Relaxed structures from a DFT study of the reaction Sn-O-H* + LaCp3 → Sn-O-La(C5H5)2* + CpH (next cycle's ligand exchange; following O-H* + SnCl4 → O-SnCl3* + HCl and then O-SnCl3* + H2O → O-SnCl2(OH)* + HCl and then O-SnCl2(OH)* + H2O → O-SnCl(OH)2* + HCl and then O-SnCl(OH)2* + H2O → O-Sn(OH)3* + HCl; the grafted Sn is bonded to one O and one OH of the surface) on α-cristobalite SiO2(101) with 4.9 single silanols per nm²

They can include metastable forms, forms that only their symmetry keeps from distorting, and reference structures, such as a clean host or a free molecule. Many lattices were held, and may come from another functional. Learned potentials proposed many of the starting structures, and made any amorphous part.

A slab (15 C, 33 H, 1 La, 67 O, 32 Si and 1 Sn atoms), relaxed in r2SCAN+rVV10 with the first 40 atoms held:
149
Lattice="12.8567 0 0 -2.0524 12.6918 0 0 0 27.5" pbc="T T F"
H 7.08 2.814 6
H 3.353 5.987 6
H -0.375 9.16 6
H 8.755 12.333 6
H 1.73 0.184 6.474
H 10.859 3.357 6.474
H 7.132 6.53 6.474
H 3.405 9.703 6.474
O 5.86 1.102 7.332
O 2.133 4.275 7.332
O 11.262 7.448 7.332
O 7.535 10.621 7.332
Si 6.589 2.542 7.355
Si 2.862 5.715 7.355
Si -0.866 8.888 7.355
Si 8.264 12.061 7.355
Si 2.254 0.294 7.843
O 9.266 0.518 7.774
Si 11.383 3.467 7.843
O 5.539 3.691 7.774
Si 7.656 6.64 7.843
O 1.812 6.864 7.774
Si 3.929 9.813 7.843
O 10.942 10.037 7.774
O 0 2.816 7.898
O 9.129 5.989 7.898
O 5.402 9.162 7.898
O 1.675 12.335 7.898
Si 5.232 0.017 8.345
O 2.383 1.84 8.29
Si 1.505 3.19 8.345
O 11.512 5.013 8.29
Si 10.634 6.363 8.345
O 7.785 8.186 8.29
Si 6.907 9.536 8.345
O 4.058 11.358 8.29
O 7.806 2.577 8.414
O 4.078 5.75 8.414
O 0.351 8.923 8.414
O 9.48 12.096 8.414
Si 9.102 1.719 8.849
Si 1.647 8.066 8.844
Si 10.781 11.237 8.848
O 10.409 2.668 8.87
Si 5.381 4.896 8.858
O 6.684 5.849 8.864
O 2.955 9.018 8.868
O -0.774 12.194 8.866
O 5.258 0.641 9.837
O 10.66 7.013 9.816
O 6.993 10.171 9.824
O 1.49 3.791 9.853
O 8.86 1.136 10.339
O 1.42 7.48 10.328
O 10.596 10.625 10.329
O 5.212 4.364 10.374
O 9.355 5.249 11.249
O 5.6 8.407 11.172
O 1.764 11.65 11.238
Si 4.595 0.375 11.282
O 0.098 2.138 11.344
Si 0.901 3.542 11.346
Si 10.058 6.71 11.277
Si 6.356 9.832 11.257
O 8.972 7.853 11.646
O 5.285 11.007 11.587
O 3.626 1.581 11.688
Si 9.43 1.278 11.848
O -0.114 4.736 11.75
Si 1.974 7.66 11.833
Si 5.724 4.537 11.905
Si 11.105 10.813 11.852
O 10.885 0.612 11.956
O 3.448 7.019 11.963
O 7.211 3.936 12.09
O -0.28 10.177 12.072
O 2.132 9.222 12.233
O -1.632 12.37 12.243
O 9.538 2.82 12.302
Si 4.957 7.456 12.323
O 5.79 0.319 12.396
Si 12.398 1.031 12.389
O 2.109 3.558 12.417
Si 8.766 4.238 12.377
O 5.809 6.085 12.378
O 11.249 6.797 12.357
O 7.483 9.862 12.412
Si 1.258 10.579 12.351
Si 5.079 12.175 12.66
O 8.395 0.458 12.817
Si 3.426 2.726 12.835
O 4.72 3.705 12.848
Si -0.317 5.93 12.825
O 0.979 6.901 12.842
Si 8.816 9.004 12.78
O 10.072 10.02 12.808
O 5.085 8.338 13.683
O 8.959 4.921 13.845
O 1.473 11.221 13.816
O 12.471 1.653 13.87
O 4.756 11.387 14.117
H 9.857 4.896 14.207
H 5.157 10.497 14.182
O 3.201 2.09 14.296
O -0.624 5.295 14.283
H 8.492 7.4 14.289
O 8.684 8.345 14.253
H 4.408 8.383 14.38
H -1.368 8.809 14.499
H 12.662 1.066 14.619
H -1.108 11.618 14.608
H 3.941 1.64 14.741
H -0.598 5.915 15.028
H 1.253 8.633 15.001
Sn 2.77 11.306 15.257
H 6.077 0.801 15.387
C -0.917 8.369 15.378
H 9.572 10.312 15.524
C -1.622 11.796 15.543
O 5.182 0.521 15.61
O 3.591 9.541 15.624
C 0.463 8.307 15.664
C 10.101 11.108 16.03
H 1.642 0.758 16.426
C 11.248 7.755 16.449
H 3.121 9.143 16.369
C 0.823 0.054 16.524
H 10.172 7.648 16.523
C 0.631 7.648 16.907
O 1.608 11.214 16.898
C 9.809 11.613 17.317
C -0.65 7.303 17.389
H 1.57 7.408 17.392
H 1.688 12.049 17.378
La -0.619 10.159 17.604
C 10.743 12.632 17.615
H 8.992 11.295 17.953
H -0.861 6.784 18.315
H -0.031 0.529 18.522
H 2.052 10.584 19.799
H 0.873 8.189 20.038
C 0.995 10.409 19.954
H 0.153 12.476 20.045
C 0.377 9.15 20.083
C -0.004 11.405 20.076
C -1.007 9.361 20.283
C -1.239 10.755 20.289
H 11.104 8.591 20.439
H 10.661 11.239 20.438

A slab (15 C, 33 H, 1 La, 67 O, 32 Si and 1 Sn atoms), relaxed in r2SCAN+rVV10 with the first 40 atoms held:
149
Lattice="12.8567 0 0 -2.0524 12.6918 0 0 0 27.5" pbc="T T F"
H 7.08 2.814 6
H 3.353 5.987 6
H -0.375 9.16 6
H 8.755 12.333 6
H 1.73 0.184 6.474
H 10.859 3.357 6.474
H 7.132 6.53 6.474
H 3.405 9.703 6.474
O 5.86 1.102 7.332
O 2.133 4.275 7.332
O 11.262 7.448 7.332
O 7.535 10.621 7.332
Si 6.589 2.542 7.355
Si 2.862 5.715 7.355
Si -0.866 8.888 7.355
Si 8.264 12.061 7.355
Si 2.254 0.294 7.843
O 9.266 0.518 7.774
Si 11.383 3.467 7.843
O 5.539 3.691 7.774
Si 7.656 6.64 7.843
O 1.812 6.864 7.774
Si 3.929 9.813 7.843
O 10.942 10.037 7.774
O 0 2.816 7.898
O 9.129 5.989 7.898
O 5.402 9.162 7.898
O 1.675 12.335 7.898
Si 5.232 0.017 8.345
O 2.383 1.84 8.29
Si 1.505 3.19 8.345
O 11.512 5.013 8.29
Si 10.634 6.363 8.345
O 7.785 8.186 8.29
Si 6.907 9.536 8.345
O 4.058 11.358 8.29
O 7.806 2.577 8.414
O 4.078 5.75 8.414
O 0.351 8.923 8.414
O 9.48 12.096 8.414
Si 9.107 1.719 8.849
Si 1.651 8.067 8.845
Si 10.78 11.238 8.848
O 10.408 2.675 8.867
Si 5.378 4.892 8.855
O 6.68 5.85 8.865
O 2.954 9.022 8.867
O -0.773 12.192 8.867
O 5.247 0.655 9.829
O 1.519 3.829 9.83
O 10.648 7.007 9.825
O 6.925 10.171 9.83
O 8.93 1.117 10.339
O 5.198 4.307 10.349
O 1.451 7.474 10.33
O 10.584 10.643 10.337
Si 4.618 0.397 11.29
O 0.17 2.115 11.272
Si 0.905 3.558 11.298
O 9.273 5.312 11.273
Si 10.041 6.736 11.294
O 5.551 8.474 11.293
Si 6.323 9.89 11.295
O 1.841 11.644 11.282
O 3.598 1.576 11.683
O -0.147 4.72 11.685
O 9.006 7.922 11.673
O 5.287 11.077 11.685
Si 9.485 1.322 11.848
Si 2 7.639 11.84
Si -1.709 10.825 11.842
Si 5.73 4.486 11.872
O 10.942 0.664 12.049
O 3.47 6.999 12.003
O -0.243 10.171 12.003
O 7.201 3.846 12.055
O 9.604 2.88 12.225
O -1.573 12.38 12.245
O 5.864 6.046 12.27
O 2.148 9.197 12.257
O 5.828 0.444 12.376
Si 12.477 1.056 12.371
O 2.089 3.588 12.397
Si 8.736 4.238 12.367
O 11.236 6.763 12.377
Si 4.99 7.397 12.379
O 7.512 9.944 12.388
Si 1.286 10.564 12.365
Si 5.097 12.292 12.722
O 8.444 0.546 12.826
Si 3.4 2.736 12.812
O 4.703 3.699 12.841
Si -0.317 5.893 12.794
O 0.981 6.859 12.811
Si 8.832 9.088 12.783
O 10.127 10.054 12.838
O 1.416 11.181 13.839
O -0.268 1.663 13.869
O 8.862 4.846 13.866
O 5.207 7.975 13.874
H 0.586 2.024 14.141
H 9.755 4.946 14.219
O -0.566 5.183 14.228
O 4.752 11.695 14.228
O 3.06 2.119 14.264
O 8.658 8.506 14.289
H 4.577 8.567 14.333
H 7.883 7.949 14.435
H -0.945 8.856 14.42
H 5.263 10.943 14.555
H 3.717 1.567 14.743
H -0.948 12.021 14.879
H -0.453 5.737 15.015
H 1.529 8.153 15.17
H 5.743 0.783 15.311
C -0.688 8.264 15.29
H 9.954 10.3 15.37
Sn 2.554 11.262 15.431
O 3.796 9.683 15.496
O 4.869 0.523 15.624
C 0.614 7.9 15.69
C -1.487 11.899 15.809
H 10.175 7.761 16.139
C 10.371 11.019 16.062
C 11.253 7.686 16.204
H 3.511 9.151 16.251
H 0.532 1.098 16.799
C 0.512 7.105 16.857
C 0.791 0.05 17.022
O 1.472 10.828 16.951
C -0.865 6.965 17.167
H 1.841 0.088 17.351
H 1.334 6.65 17.395
C 9.921 11.194 17.442
La -0.248 9.693 17.725
H 9.126 10.621 17.908
H 11.583 6.401 17.995
C 10.642 12.18 18.029
H 10.534 12.55 19.039
H 1.334 7.65 19.987
H 2.239 10.181 20.016
C 0.732 8.542 20.111
C 1.211 9.87 20.144
C -0.669 8.576 20.307
C 0.108 10.727 20.344
H 11.53 7.718 20.358
H 0.151 11.807 20.423
C -1.053 9.925 20.452
H 10.797 10.282 20.635

A slab (15 C, 33 H, 1 La, 67 O, 32 Si and 1 Sn atoms), relaxed in r2SCAN+rVV10 with the first 40 atoms held:
149
Lattice="12.8567 0 0 -2.0524 12.6918 0 0 0 27.5" pbc="T T F"
H 7.08 2.814 6
H 3.353 5.987 6
H -0.375 9.16 6
H 8.755 12.333 6
H 1.73 0.184 6.474
H 10.859 3.357 6.474
H 7.132 6.53 6.474
H 3.405 9.703 6.474
O 5.86 1.102 7.332
O 2.133 4.275 7.332
O 11.262 7.448 7.332
O 7.535 10.621 7.332
Si 6.589 2.542 7.355
Si 2.862 5.715 7.355
Si -0.866 8.888 7.355
Si 8.264 12.061 7.355
Si 2.254 0.294 7.843
O 9.266 0.518 7.774
Si 11.383 3.467 7.843
O 5.539 3.691 7.774
Si 7.656 6.64 7.843
O 1.812 6.864 7.774
Si 3.929 9.813 7.843
O 10.942 10.037 7.774
O 0 2.816 7.898
O 9.129 5.989 7.898
O 5.402 9.162 7.898
O 1.675 12.335 7.898
Si 5.232 0.017 8.345
O 2.383 1.84 8.29
Si 1.505 3.19 8.345
O 11.512 5.013 8.29
Si 10.634 6.363 8.345
O 7.785 8.186 8.29
Si 6.907 9.536 8.345
O 4.058 11.358 8.29
O 7.806 2.577 8.414
O 4.078 5.75 8.414
O 0.351 8.923 8.414
O 9.48 12.096 8.414
Si 1.646 8.065 8.849
Si 10.781 11.238 8.847
Si 9.104 1.719 8.855
O 10.41 2.67 8.867
Si 5.38 4.897 8.859
O 6.685 5.847 8.864
O 2.954 9.016 8.868
O -0.775 12.197 8.866
O 5.239 0.638 9.839
O 1.528 3.806 9.837
O 10.652 7.007 9.823
O 6.977 10.17 9.822
O 1.404 7.479 10.334
O 10.594 10.636 10.331
O 8.886 1.152 10.355
O 5.198 4.375 10.379
O 5.519 8.459 11.177
Si 6.304 9.873 11.249
Si 4.57 0.384 11.284
O 0.042 2.188 11.289
Si 0.866 3.581 11.289
O 9.279 5.293 11.25
Si 10.01 6.74 11.275
O 1.718 11.67 11.259
O 5.265 11.082 11.55
O -0.13 4.804 11.618
O 8.957 7.916 11.627
O 3.592 1.611 11.655
Si 9.389 1.323 11.887
Si 5.683 4.577 11.916
Si 1.918 7.667 11.854
Si 11.07 10.853 11.861
O 3.394 7.032 12.008
O 10.855 0.685 12.075
O 7.158 3.97 12.136
O -0.325 10.219 12.122
O 2.066 9.229 12.241
O -1.663 12.424 12.215
O 9.49 2.874 12.316
Si 4.902 7.499 12.337
O 5.749 0.345 12.404
Si 12.392 1.094 12.371
O 2.032 3.572 12.413
Si 8.713 4.291 12.402
O 5.762 6.129 12.372
O 11.181 6.797 12.386
O 7.424 9.889 12.41
Si 1.222 10.603 12.386
Si 5.04 12.202 12.683
O 8.349 0.5 12.832
Si 3.382 2.762 12.782
O 4.649 3.752 12.846
Si -0.378 5.918 12.775
Si 8.769 9.05 12.775
O 10.003 10.098 12.806
O 0.913 6.892 12.851
O 5.039 8.381 13.694
O -0.218 1.766 13.832
O 1.465 11.241 13.842
O 8.92 4.997 13.853
H 5.082 10.409 14.051
O 4.737 11.326 14.078
H 9.825 5.029 14.198
O -0.759 5.188 14.176
O 8.641 8.395 14.245
O 3.231 2.096 14.266
H 8.511 7.441 14.305
H -0.329 4.354 14.393
H 4.369 8.439 14.404
H 2.342 1.792 14.494
H 11.368 8.994 14.549
H -0.163 1.141 14.581
H -0.715 11.885 14.629
H 1.112 8.68 15.08
H 4.668 1.083 15.163
H 9.739 10.874 15.3
Sn 2.793 11.331 15.281
C -1.072 8.562 15.449
C -1.296 12.142 15.505
O 5.324 0.502 15.591
O 3.529 9.514 15.585
C 0.297 8.421 15.744
C 10.307 11.597 15.871
H 3.053 9.133 16.334
C 1.159 0.34 16.54
C 11.049 8.041 16.538
H 2.082 0.91 16.578
H 9.969 8 16.606
C 0.415 7.803 17.013
O 1.693 11.162 16.979
C 9.951 12.131 17.129
C 0.16 0.336 17.533
H 1.336 7.531 17.517
C -0.888 7.561 17.498
H 1.86 11.954 17.507
La -0.648 10.375 17.623
H 9.04 11.916 17.675
H 0.173 0.91 18.449
H -1.137 7.092 18.441
H 1.946 10.638 19.941
H 2.273 0.01 20.039
C 0.87 10.565 20.041
C -0.037 11.651 20.089
H 0.542 8.37 20.178
C 0.134 9.371 20.172
C -1.232 9.713 20.3
C -1.335 11.122 20.257
H 10.607 11.694 20.347
H 10.804 9.019 20.439

A slab (15 C, 33 H, 1 La, 67 O, 32 Si and 1 Sn atoms), relaxed in r2SCAN+rVV10 with the first 40 atoms held:
149
Lattice="12.8567 0 0 -2.0524 12.6918 0 0 0 27.5" pbc="T T F"
H 7.08 2.814 6
H 3.353 5.987 6
H -0.375 9.16 6
H 8.755 12.333 6
H 1.73 0.184 6.474
H 10.859 3.357 6.474
H 7.132 6.53 6.474
H 3.405 9.703 6.474
O 5.86 1.102 7.332
O 2.133 4.275 7.332
O 11.262 7.448 7.332
O 7.535 10.621 7.332
Si 6.589 2.542 7.355
Si 2.862 5.715 7.355
Si -0.866 8.888 7.355
Si 8.264 12.061 7.355
Si 2.254 0.294 7.843
O 9.266 0.518 7.774
Si 11.383 3.467 7.843
O 5.539 3.691 7.774
Si 7.656 6.64 7.843
O 1.812 6.864 7.774
Si 3.929 9.813 7.843
O 10.942 10.037 7.774
O 0 2.816 7.898
O 9.129 5.989 7.898
O 5.402 9.162 7.898
O 1.675 12.335 7.898
Si 5.232 0.017 8.345
O 2.383 1.84 8.29
Si 1.505 3.19 8.345
O 11.512 5.013 8.29
Si 10.634 6.363 8.345
O 7.785 8.186 8.29
Si 6.907 9.536 8.345
O 4.058 11.358 8.29
O 7.806 2.577 8.414
O 4.078 5.75 8.414
O 0.351 8.923 8.414
O 9.48 12.096 8.414
Si 9.109 1.721 8.846
Si 10.782 11.239 8.849
O 10.407 2.679 8.864
Si 5.377 4.891 8.853
O 6.678 5.85 8.864
Si 1.649 8.063 8.853
O 2.952 9.021 8.867
O -0.772 12.195 8.864
O 5.23 0.647 9.832
O 1.556 3.842 9.816
O 10.625 7.017 9.822
O 6.907 10.169 9.832
O 8.95 1.116 10.336
O 5.189 4.305 10.346
O 1.451 7.472 10.345
O 10.595 10.663 10.342
O 0.124 2.161 11.215
Si 4.578 0.42 11.288
Si 0.891 3.586 11.257
O 9.183 5.388 11.276
Si 9.98 6.798 11.286
O 5.455 8.522 11.282
Si 6.265 9.925 11.288
O 1.789 11.672 11.314
O 3.565 1.618 11.648
O -0.148 4.781 11.57
O 5.255 11.148 11.645
O 8.99 8.014 11.659
Si 9.478 1.377 11.845
Si 5.695 4.5 11.875
Si 1.943 7.648 11.877
Si -1.751 10.873 11.865
O 10.935 0.748 12.115
O 7.163 3.869 12.089
O 3.416 7.022 12.092
O -0.294 10.207 12.07
O 9.583 2.947 12.168
O 5.823 6.073 12.24
O -1.581 12.439 12.23
O 2.087 9.21 12.266
O 5.784 0.484 12.38
Si 12.488 1.118 12.36
O 2.038 3.613 12.395
Si 8.697 4.289 12.369
O 11.178 6.788 12.373
Si 4.951 7.422 12.366
O 7.414 9.952 12.414
Si 1.242 10.585 12.396
Si -0.388 5.889 12.727
Si 5.075 12.356 12.695
O 8.415 0.615 12.811
Si 3.356 2.758 12.795
O 4.651 3.73 12.84
O 0.901 6.868 12.84
Si 8.771 9.147 12.81
O 10.022 10.165 12.821
O -0.143 1.801 13.823
O 8.857 4.854 13.876
O 5.115 8.062 13.866
O 1.438 11.18 13.875
O -0.768 5.143 14.124
H 0.761 1.768 14.173
O 3.001 2.102 14.228
H 9.756 5.015 14.192
O 4.751 11.755 14.207
H -0.396 4.265 14.279
H 5.989 7.976 14.275
O 8.444 8.516 14.255
H -0.483 8.483 14.491
H 5.343 11.091 14.59
H 3.65 1.565 14.729
H 9.163 8.359 14.896
H 4.11 9.202 15.019
H -1.041 10.998 15.23
C -1.174 8.777 15.272
Sn 2.67 11.242 15.384
H 5.686 0.858 15.57
H 2.308 7.673 15.619
O 4.8 0.501 15.698
C -1.467 10.102 15.665
O 3.888 9.777 15.776
H 10.907 6.823 16.021
H 0.269 6.013 16.071
C 10.901 7.905 16.067
C 1.965 7.344 16.593
C 10.437 10.055 16.703
C 0.898 6.457 16.829
O 1.451 10.893 16.925
C 10.14 8.698 16.963
H 10.007 10.907 17.212
H 1.202 11.712 17.37
H 9.436 8.327 17.698
C 2.538 7.689 17.844
La 0.008 8.964 17.865
H 3.381 8.35 17.989
C 0.788 6.267 18.226
H 0.072 5.628 18.728
C 1.817 7.014 18.848
H -1.408 11.873 19.181
C -0.903 11.027 19.63
H 1.221 11.709 19.745
H 2.009 7.059 19.911
C 0.478 10.939 19.919
H 10.288 9.601 20.014
C -1.514 9.835 20.075
C 0.722 9.694 20.533
C -0.51 9.008 20.628
H 1.682 9.335 20.88
H -0.661 8.03 21.069

A slab (15 C, 33 H, 1 La, 67 O, 32 Si and 1 Sn atoms), relaxed in r2SCAN+rVV10 with the first 40 atoms held:
149
Lattice="12.8567 0 0 -2.0524 12.6918 0 0 0 27.5" pbc="T T F"
H 7.08 2.814 6
H 3.353 5.987 6
H -0.375 9.16 6
H 8.755 12.333 6
H 1.73 0.184 6.474
H 10.859 3.357 6.474
H 7.132 6.53 6.474
H 3.405 9.703 6.474
O 5.86 1.102 7.332
O 2.133 4.275 7.332
O 11.262 7.448 7.332
O 7.535 10.621 7.332
Si 6.589 2.542 7.355
Si 2.862 5.715 7.355
Si -0.866 8.888 7.355
Si 8.264 12.061 7.355
Si 2.254 0.294 7.843
O 9.266 0.518 7.774
Si 11.383 3.467 7.843
O 5.539 3.691 7.774
Si 7.656 6.64 7.843
O 1.812 6.864 7.774
Si 3.929 9.813 7.843
O 10.942 10.037 7.774
O 0 2.816 7.898
O 9.129 5.989 7.898
O 5.402 9.162 7.898
O 1.675 12.335 7.898
Si 5.232 0.017 8.345
O 2.383 1.84 8.29
Si 1.505 3.19 8.345
O 11.512 5.013 8.29
Si 10.634 6.363 8.345
O 7.785 8.186 8.29
Si 6.907 9.536 8.345
O 4.058 11.358 8.29
O 7.806 2.577 8.414
O 4.078 5.75 8.414
O 0.351 8.923 8.414
O 9.48 12.096 8.414
Si 1.648 8.066 8.843
Si 9.102 1.719 8.851
O 10.41 2.667 8.869
Si 5.38 4.896 8.854
O 6.684 5.848 8.864
O 2.955 9.018 8.869
Si 10.779 11.239 8.855
O -0.772 12.192 8.865
O 5.251 0.64 9.838
O 1.522 3.796 9.845
O 10.671 6.994 9.827
O 6.969 10.164 9.829
O 8.857 1.144 10.344
O 1.417 7.469 10.321
O 5.196 4.35 10.362
O 10.582 10.669 10.352
O 9.329 5.223 11.227
O 5.583 8.396 11.184
O 1.788 11.62 11.233
Si 4.596 0.359 11.285
O 0.149 2.078 11.292
Si 0.914 3.505 11.313
Si 10.052 6.675 11.278
Si 6.343 9.819 11.268
O 8.981 7.829 11.645
O 5.276 10.99 11.627
O 3.61 1.553 11.699
O -0.145 4.665 11.699
Si 1.961 7.625 11.831
Si 9.423 1.275 11.855
Si 5.708 4.517 11.891
Si 11.087 10.821 11.884
O 10.887 0.626 11.953
O 3.441 6.998 11.965
O 7.189 3.896 12.064
O -0.291 10.189 12.053
O 9.53 2.816 12.326
Si 4.95 7.431 12.33
O 2.091 9.182 12.256
Si 1.249 10.564 12.347
O 5.793 0.324 12.395
Si 12.395 1.047 12.392
O 2.086 3.531 12.424
Si 8.735 4.225 12.363
O 5.811 6.064 12.361
O 11.227 6.706 12.384
O 7.484 9.837 12.408
O -1.673 12.36 12.358
Si 5.07 12.172 12.687
O 8.398 0.446 12.821
Si 3.414 2.706 12.84
O 4.697 3.697 12.836
Si -0.32 5.845 12.797
O 0.973 6.813 12.805
Si 8.812 8.975 12.783
O 10.069 9.987 12.822
O 5.087 8.272 13.711
O 8.89 4.937 13.823
O 1.463 11.219 13.802
O 12.449 1.661 13.881
H -0.376 2.61 14.046
H 9.781 4.954 14.197
O -0.569 5.101 14.221
O 8.666 8.297 14.245
O 4.728 11.435 14.159
O 3.183 2.1 14.308
H 8.407 7.368 14.264
H 5.18 10.583 14.304
H 4.385 8.383 14.373
H -1.398 8.826 14.474
H 3.899 1.623 14.766
H 1.248 8.653 14.851
H -0.524 5.644 15.028
H -1.723 11.534 15.002
C -0.9 8.26 15.248
Sn 2.692 11.289 15.298
H 5.999 0.766 15.502
C 0.49 8.196 15.472
O 3.586 9.559 15.65
O 5.085 0.503 15.662
H 9.327 9.828 16.029
C 10.823 11.475 16.037
C 11.325 7.456 16.226
H 10.257 7.309 16.327
H 3.145 9.135 16.399
C 0.728 7.347 16.578
C 9.868 10.589 16.577
O 1.444 11.121 16.859
H 1.179 0.44 16.968
C -0.524 6.886 17.045
H 1.694 7.066 16.983
C -1.571 12.309 17.083
H 1.336 11.987 17.275
La -0.562 9.702 17.697
H -0.685 6.225 17.887
C 9.755 10.861 17.963
C 10.625 11.934 18.27
H 9.096 10.357 18.66
H 10.755 12.391 19.242
H 2.42 9.702 19.489
H 1.127 7.355 19.633
C 1.387 9.559 19.781
C 0.711 8.327 19.862
C 0.489 10.581 20.176
H 0.714 11.638 20.247
C -0.61 8.582 20.295
H 11.48 7.837 20.475
C -0.739 9.973 20.508
H -1.627 10.479 20.862

A slab (15 C, 33 H, 1 La, 67 O, 32 Si and 1 Sn atoms), relaxed in r2SCAN+rVV10 with the first 40 atoms held:
149
Lattice="12.8567 0 0 -2.0524 12.6918 0 0 0 27.5" pbc="T T F"
H 7.08 2.814 6
H 3.353 5.987 6
H -0.375 9.16 6
H 8.755 12.333 6
H 1.73 0.184 6.474
H 10.859 3.357 6.474
H 7.132 6.53 6.474
H 3.405 9.703 6.474
O 5.86 1.102 7.332
O 2.133 4.275 7.332
O 11.262 7.448 7.332
O 7.535 10.621 7.332
Si 6.589 2.542 7.355
Si 2.862 5.715 7.355
Si -0.866 8.888 7.355
Si 8.264 12.061 7.355
Si 2.254 0.294 7.843
O 9.266 0.518 7.774
Si 11.383 3.467 7.843
O 5.539 3.691 7.774
Si 7.656 6.64 7.843
O 1.812 6.864 7.774
Si 3.929 9.813 7.843
O 10.942 10.037 7.774
O 0 2.816 7.898
O 9.129 5.989 7.898
O 5.402 9.162 7.898
O 1.675 12.335 7.898
Si 5.232 0.017 8.345
O 2.383 1.84 8.29
Si 1.505 3.19 8.345
O 11.512 5.013 8.29
Si 10.634 6.363 8.345
O 7.785 8.186 8.29
Si 6.907 9.536 8.345
O 4.058 11.358 8.29
O 7.806 2.577 8.414
O 4.078 5.75 8.414
O 0.351 8.923 8.414
O 9.48 12.096 8.414
Si 9.103 1.72 8.844
Si 1.65 8.066 8.846
Si 10.781 11.237 8.849
O 10.408 2.671 8.869
Si 5.38 4.893 8.853
O 6.681 5.851 8.865
O 2.954 9.022 8.867
O -0.773 12.194 8.866
O 5.262 0.65 9.834
O 1.492 3.807 9.845
O 10.641 7.017 9.818
O 6.964 10.173 9.825
O 8.873 1.12 10.327
O 1.455 7.482 10.337
O 10.605 10.628 10.334
O 5.209 4.318 10.351
O 5.568 8.45 11.233
Si 4.606 0.401 11.283
O 0.121 2.159 11.347
Si 0.911 3.569 11.342
O 9.331 5.299 11.292
Si 10.053 6.748 11.294
Si 6.338 9.865 11.27
O 1.796 11.664 11.254
O 5.282 11.052 11.616
O 3.623 1.598 11.683
O -0.106 4.761 11.746
O 8.988 7.911 11.671
Si 9.475 1.297 11.818
Si 2.004 7.664 11.845
Si -1.723 10.829 11.849
O 10.922 0.612 11.929
Si 5.753 4.499 11.869
O 7.229 3.869 12.043
O 3.473 7.019 12.013
O -0.253 10.185 12.064
O 9.604 2.845 12.228
O 2.163 9.231 12.235
O -1.591 12.387 12.23
O 5.873 6.06 12.277
O 5.806 0.377 12.396
Si 12.427 1.041 12.382
O 2.128 3.598 12.403
Si 8.769 4.225 12.372
O 11.263 6.829 12.353
Si 5 7.413 12.352
O 7.487 9.921 12.402
Si 1.284 10.584 12.353
Si 5.105 12.251 12.66
O 8.435 0.511 12.808
Si 3.432 2.75 12.827
O 4.74 3.711 12.842
Si -0.31 5.953 12.823
O 0.99 6.92 12.846
Si 8.821 9.073 12.79
O 10.102 10.055 12.825
O 5.23 8.087 13.81
O 1.486 11.22 13.825
O 12.479 1.647 13.868
O 8.899 4.815 13.876
H 9.794 4.899 14.234
O 4.793 11.548 14.159
O 3.185 2.12 14.286
O -0.617 5.316 14.278
O 8.663 8.48 14.289
H 7.906 7.903 14.441
H 4.523 8.477 14.355
H -1.223 8.883 14.439
H 5.328 10.772 14.389
H -0.15 1.066 14.611
H -1.034 11.65 14.607
H 3.909 1.661 14.748
H -0.605 5.936 15.022
H 1.364 8.61 15.07
C -0.831 8.422 15.335
Sn 2.786 11.346 15.256
H 6.002 0.881 15.378
O 3.722 9.618 15.541
H 9.613 10.413 15.536
C -1.534 11.842 15.547
O 5.127 0.569 15.636
C 0.53 8.308 15.69
C 10.17 11.191 16.041
H 3.317 9.161 16.291
H 1.782 0.77 16.422
H 10.179 7.742 16.371
C 11.259 7.82 16.362
C 0.946 0.087 16.525
C 0.612 7.632 16.932
O 1.689 11.163 16.928
C -0.704 7.326 17.344
C 9.902 11.706 17.33
H 1.778 11.978 17.441
H 1.518 7.362 17.461
C 0.066 0.003 17.621
La -0.578 10.167 17.602
H 9.077 11.418 17.971
H -0.98 6.803 18.251
H 0.119 0.595 18.525
H 2.127 10.307 19.789
C 1.057 10.261 19.948
H 0.464 12.415 20.016
H 0.675 8.073 20.063
C 0.296 9.085 20.095
C 0.182 11.369 20.058
C -1.053 9.462 20.292
C -1.119 10.873 20.284
H 10.845 11.467 20.428
H 10.972 8.787 20.459
